First-principles data

When a cadmium substitutional on palladium (CdPd) (next to 2 Pd, 2 Pt and 6 Si) in IrPtPd2Si4 (Pm, no. 6) (12.5% Cd doping) is calculated with r²SCAN, the a-axis length is 5.573 Å, the b is 3.551 Å, the lattice constant c is 6.055 Å, the avg. dopant–NN distance (10 neighbors) is 2.762 Å and the relative change in volume per atom is 1.819 %.
When rutile vanadium dioxide is calculated with GGA-PBEsol, the a-axis length is 4.538 Å and the lattice constant c is 2.804 Å. As measured, it has a = 4.554, c = 2.85 Å (VO2 (R), rutile).